Simulation summary

At the DFT (PBEsol) level, YInO3 [Pnma] shows a hole mass (harmonic mean over directions) of 1.188 m_e, a shear modulus (Hill average) of 57.90 GPa, a Young's modulus (Hill average) of 154.7 GPa, a Poisson's ratio (Hill average) of 0.336 and a longitudinal speed of sound in a polycrystal of 5.997 km/s.
At the r2SCAN meta-GGA level, Al4 In1 N5 [Imm2, no. 44] shows a hole mass (harmonic mean over directions) of 1.110 m_e.
At the BLYP level, Al1 Ga1 Po1 Te4 [I-4, no. 82] shows a hole mass (harmonic mean over directions) of 1.044 m_e.
According to DFT (PBEsol), Nb1 Pb1 Rh1 [F-43m, no. 216] has a hole mass (harmonic mean over directions) of 0.426 m_e, a shear modulus (Hill average) of 55.22 GPa, a Young's modulus (Hill average) of 148.6 GPa, an elastic constant C11 of 236.7 GPa and an elastic constant C12 of 122.8 GPa.
According to r2SCAN meta-GGA, H2 K2 Te1 [C2/c, no. 15] (remark: doubtful) has a hole mass (harmonic mean over directions) of 4.233 m_e.
At the MS1 level, Ga2 In2 P3 Sb1 [Cmm2, no. 35] shows a hole mass (harmonic mean over directions) of 0.119 m_e.
According to DFT (PBEsol), Cd1 Cl1 Li1 Se1 [R3m, no. 160] (remark: doubtful) has a hole mass (harmonic mean over directions) of 0.336 m_e.
According to DFT (PBEsol), Al4 As3 Sb1 [P-4m2, no. 115] has a hole mass (harmonic mean over directions) of 0.221 m_e, a shear modulus (Hill average) of 36.09 GPa, a Young's modulus (Hill average) of 91.73 GPa, an elastic constant C11 of 122.4 GPa and an elastic constant C12 of 28.00 GPa.
According to DFT-LDA, Ga2 S2 Te1 [Cc, no. 9] has a hole mass (harmonic mean over directions) of 0.495 m_e, a shear modulus (Hill average) of 19.95 GPa, a Young's modulus (Hill average) of 49.97 GPa, a Poisson's ratio (Hill average) of 0.252 and a longitudinal speed of sound in a polycrystal of 3.646 km/s.
According to vdW-DF2, ZnSnF6 [P312] has a hole mass (harmonic mean over directions) of 2.804 m_e, a shear modulus (Hill average) of 25.97 GPa, a Young's modulus (Hill average) of 66.39 GPa, an elastic constant C11 of 69.16 GPa and an elastic constant C12 of 30.54 GPa.
According to r2SCAN meta-GGA, Al7P3As2Sb2 [R3m] has a hole mass (harmonic mean over directions) of 0.314 m_e.
According to DFT (PBEsol), Ti2N2O [I4/mmm] (remark: doubtful) has a hole mass (harmonic mean over directions) of 0.509 m_e.
At the SCAN+rVV10 level, F2 K1 Tl1 [R-3m, no. 166] shows a hole mass (harmonic mean over directions) of 3.141 m_e.
At the optB88-vdW level, Ba1 Se6 Sr1 Y2 [Cm, no. 8] shows a hole mass (harmonic mean over directions) of 0.762 m_e.
According to HISS, H6 Li2 Mg1 Zn1 [R3, no. 146] has a hole mass (harmonic mean over directions) of 1.783 m_e, a shear modulus (Hill average) of 31.03 GPa, a Young's modulus (Hill average) of 76.19 GPa, a highest zone-centre vibration of the computed cell of 1510 cm⁻¹, a Poisson's ratio (Hill average) of 0.228 and a longitudinal speed of sound in a polycrystal of 6.540 km/s.
At the HSE06 hybrid DFT level, Ca1 Cu2 Ge1 Se4 [I-42m, no. 121] (remark: doubtful) shows a hole mass (harmonic mean over directions) of 0.684 m_e.
According to DFT-LDA, Cs2 Hg1 Sn1 Te4 [I-42m, no. 121] has a hole mass (harmonic mean over directions) of 0.433 m_e, a shear modulus (Hill average) of 9.50 GPa, a Young's modulus (Hill average) of 24.76 GPa, an elastic constant C11 of 33.89 GPa and an elastic constant C12 of 14.26 GPa.
At the r2SCAN meta-GGA level, Al2 As4 B1 In1 [Amm2, no. 38] shows a hole mass (harmonic mean over directions) of 0.171 m_e.
According to rVV10, Ga4 S2 Se1 Te1 [Cm, no. 8] has a hole mass (harmonic mean over directions) of 0.180 m_e, a shear modulus (Hill average) of 15.90 GPa, a Young's modulus (Hill average) of 40.40 GPa, a highest zone-centre vibration of the computed cell of 314.2 cm⁻¹, an energy of mixing from Ga2SeS and Ga2TeS in the C2/m structure of 7.471 meV/atom and a Poisson's ratio (Hill average) of 0.270.
At the HSE06 hybrid DFT level, K2GaF5 [P4/mmm] (remark: doubtful) shows a hole mass (harmonic mean over directions) of 4.399 m_e.
According to r2SCAN meta-GGA, RbBaSbCl6 [P312] has a hole mass (harmonic mean over directions) of 2.654 m_e.
According to MN12-L, Ir1 Si1 Ta1 [F-43m, no. 216] has a hole mass (harmonic mean over directions) of 0.655 m_e.
At the r²SCAN+D4 level, MgZn4Se5 [I-4m2] shows a hole mass (harmonic mean over directions) of 0.348 m_e.
At the DFT (PBEsol) level, Ba1 Bi1 Lu1 O6 Sr1 [F-43m, no. 216] (remark: doubtful) shows a hole mass (harmonic mean over directions) of 0.877 m_e.